[r²SCAN+rVV10, for the best-conducting or the mean polarisation] NiAs-type ScTe in P63/mmc (remark: above a zero of ε1 at 2.02 eV that is too damped to count): energy ħω_pl of the lowest plasma resonance (highest-conductivity or mean polarisation) = 7.66 eV
[HSE06+D3] RuOCl₄ in No. 79: net spin moment = 0.00 μ_B/atom